* Pb2SeTe (R-3m), (11-20) facet, 4.5 Å film: DFT (PBE) electron affinity 3.50 eV
* YTeF (P4/nmm), (100) facet, 12.2 Å film: DFT (PBE) electron affinity 3.65 eV
* tetragonal HfO2, (100) facet, 9.0 Å film: DFT (PBEsol) electron affinity 2.00 eV [experiment: HfO2 (phase not stated): electron affinity 2.5 eV]
* GaSe, 2D form: DFT (PBEsol) electron affinity 3.79 eV